{"compound": "orthorhombic yttrium(III) fluoride", "space_group": "Pnma", "system": "for T = 300 K", "method": "r²SCAN", "κL,a [W m⁻¹ K⁻¹]": 5.0, "b-axis lattice thermal conductivity [W m⁻¹ K⁻¹]": 5.0, "c-axis phonon thermal conductivity kph [W m⁻¹ K⁻¹]": 3.2}
{"compound": "La₂NSeF", "space_group": "C2/m", "system": "conduction electrons", "method": "r²SCAN+SOC", "S (900 K, doping 1e+18 cm⁻³) [uV/K]": -716, "S (900 K, doping 1e+19 cm⁻³) [uV/K]": -518, "S (900 K, doping 1e+20 cm⁻³) [uV/K]": -322, "S (900 K, doping 1e+21 cm⁻³) [uV/K]": -139}
{"compound": "8H-zinc monosulfide", "method": "r²SCAN", "most intense Raman peak [1/cm]": 275, "Raman peak area percent (strongest line)": 41, "scattering efficiency of the most intense Raman band [×10⁻⁹ per cm per sr]": 15, "sum of the scattering efficiencies of all Raman lines [×10⁻⁹ per cm per sr]": 37, "mean ε∞": 5.42, "measured": "ZnS (phase not stated): electronic permittivity 5"}
{"compound": "CdGeN₂ (cadmium germanium nitride)", "space_group": "I4̄2d", "method": "r²SCAN", "volume [Å3/atom]": 13.1}